Computed values

formula  space group  theory  calculated band gap [eV]
Ta3IrIn3Bi8SbO28  P1  HSE06 hybrid DFT  2.26